amorphous Sb25Si20Ge13Se42 was studied in r2SCAN+rVV10 (remark: a learned potential made the glass), where its density equals 4.38 g/cm³. Within r2SCAN+rVV10, a-SiN0.136 (2.424 g/cm3) (remark: a learned potential made the glass) is found to have a pressure of 0.3 GPa. Within r2SCAN+rVV10, a-Al–Si–O (26 at.% Al, 11.7 at.% Si and 62.3 at.% O) (remark: a learned potential made the glass) is found to have a density of 2.896 g/cm³, a Young's modulus of 115.488 GPa, a mean coordination of the cations of 4.385, a mean bond length of 1.756 Å and a formation energy of -3.100 eV/atom. An I dopant on an O site (I_O) in a-Ta2O5 was studied in HSE (remark: this method missed its lab check; a learned potential made the glass), where its standard deviation over sites of the vertical level above valence band (charge 0 to +1) equals 0.12 eV. Within r²SCAN, amorphous CoFeB alloy (atomic ratio Co:Fe:B = 45:29:26) (remark: a learned potential made the glass) is found to have a density of 7.80 g/cm³. a-Zn–In–W–O (17.9 at.% Zn, 15.5 at.% In, 6.4 at.% W and 60.2 at.% O) was studied in r2SCAN with HSE06's shift (remark: a learned potential made the glass), where its calculated Tauc gap equals 3.042 eV and its refractive index at 633 nm equals 2.072. Within r2SCAN+rVV10, a-Hf–Nb–Ti–O (18.3 at.% Hf, 7.4 at.% Nb, 6.4 at.% Ti and 67.9 at.% O) (remark: a learned potential made the glass; this method failed its lab check; its conductivities tend to be low) is found to have a Allen-Feldman thermal conductivity (600 K) of 1.01 W/(m K). a-Lu–Ta–O (16.7 at.% Lu, 16.7 at.% Ta and 66.7 at.% O) was studied in r2SCAN+rVV10 (remark: a learned potential made the glass), where its mean Born charge (Lu) equals 3.85 e, its mean Born charge (O) equals -2.33 e and its mean Born charge (Ta) equals 5.50 e. A N dopant on an O site (N_O) in a-TiO2 (mean over sites) was studied in HSE (remark: this method failed its lab check; a learned potential made the glass), where its effective correlation energy U (charge 0) equals -0.95 eV. Within r2SCAN+rVV10, a-Zn–Ga–In–O (30.9 at.% Zn, 12 at.% Ga, 3.2 at.% In and 53.8 at.% O) (remark: a learned potential made the glass) is found to have a Cahill-Pohl minimum thermal conductivity at 300 K of 0.92 W/(m K), a Cahill-Pohl minimum thermal conductivity at high temperature of 1.0 W/(m K), a longitudinal speed of sound of 4.94 km/s and a transverse speed of sound of 2.45 km/s. a-GeTeSe (atomic ratio Ge:Te:Se = 14:36:50) was studied in r2SCAN+rVV10 (remark: a learned potential made the glass), where its harmonic heat capacity (500 K) equals 0.257 J/(g K) and its harmonic heat capacity (600 K) equals 0.258 J/(g K). Within HSE, a W dopant on a Si site (W_Si) in a-Si2N2O (mean over sites) (remark: this method failed its lab check in oxides; a learned potential made the glass) is found to have a transition level above valence band (+2/+1) of 0.45 eV, a transition level below conduction band (+2/+1) of 4.23 eV, a transition level above valence band (+1/0) of 1.82 eV, a transition level below conduction band (+1/0) of 2.87 eV, a transition level above valence band (0/-1) of 3.18 eV and a transition level below conduction band (0/-1) of 1.51 eV.